We ran PBEsol on CrCo4Ga3 (space group No. 123) (4 GPa) and found that its net spin moment is 0.43 μB/atom. In experiments on CoCr0.25Ga0.75 (alloy) at ambient pressure, the saturation moment per atom is 0.35 μB (0 K, quenched, bulk magnetic measurements). We ran PBEsol+DMFT on Mn4P3 (space group No. 12) (6 GPa) and found that its highest long-lived on-site d-electron moment in the paramagnetic (PM) phase is 1.984 Bohr magnetons and its max. d-shell μ_inst is 2.604 Bohr magnetons. We ran r2SCAN+D3(BJ) on Cu2NCl (space group No. 187) and found that its calculated E_gap is 0.00 eV. When InAl5P6 (space group No. 21) (biaxially strained by -1.5% in the (001) plane) is calculated with PBEsol, the conduction-band effective mass is 0.34 m0. When CdHg3Zn3Te7 (space group R3m) is calculated with BLYP+D3(BJ) (remark: doubtful: it includes the strain energy of another functional's geometry), the ΔH_f is -0.17 eV/atom. We ran HSE06+D3 on C10H8As3O6Nb (space group No. 5) and found that its V/N is 14.2 Å³/atom. We ran r2SCAN on WInO4 (space group No. 65) and found that its ΔH_f is -2.01 eV/atom. When C2I4O2Pt2 (space group No. 15) (biaxially strained by -0.75% in the (001) plane) is calculated with HSE06+D3(BJ), the calculated E_gap is 2.56 eV. When Nb3Ru4In (space group No. 166) is calculated with HSE06, the density of states within about 0.2 eV of the Fermi energy is 0.664 states/eV per atom. We ran HSE06 on AgAu2Al3In (space group No. 38) and found that its density of states within about 0.4 eV of the Fermi energy is 0.325 states/eV per atom. We ran r2SCAN on Zn6TeS5 (space group No. 157) and found that its V/N is 20.9 Å³/atom. When VTi2NbO8 (space group No. 35) is calculated with r2SCAN, the density of states within about 0.4 eV of the Fermi energy is 0.279 states/eV per atom, the spin polarization around the Fermi energy is 92.00 % and the largest on-site spin moment is 1.694 Bohr magnetons. We ran HSE06 on La2STeH2 (space group No. 164) (+1% uniaxial strain parallel to [1-100]) and found that its cell parameter a is 4.161 Å, its lattice constant c is 8.156 Å, its density ρ is 6.003 g/cc, its average nearest-neighbor distance is 2.636 Å, its minimum distance from S to its nearest neighbors is 3.018 Å and its longest S–neighbour distance in the first coordination sphere is 3.059 Å. We ran r2SCAN on PbSn2ZnTe4 (space group No. 99) and found that its cell parameter a is 4.455 Å, its lattice constant c is 12.62 Å, its density ρ is 6.764 g/cc and its average nearest-neighbor distance is 2.971 Å. We ran PBEsol on LiNO3 (space group No. 167) (+1% uniaxial strain parallel to [1-100]) and found that its ΔE vs. the undeformed cell is 0.123 meV atom⁻¹ and its uniaxial stress (tension positive) is 0.894 GPa. When ZrIrNiSn (space group No. 160) is calculated with PET-MAD-S 1.6 (machine-learned potential), the V/N is 16.7 Å³/atom.